1. SnGe7Se8 in Cm, No. 8: DFT-LDA (remark: doubtful: it includes the strain energy of another functional's geometry) mixing energy relative to SnSe and GeSe in the Pnma structure 3.317 meV per atom
2. Sn3GeSe4 in Cmc21, No. 36: PBE0 (remark: doubtful: it includes the strain energy of another functional's geometry) mixing energy relative to SnSe and GeSe in the Pnma structure 2.097 meV per atom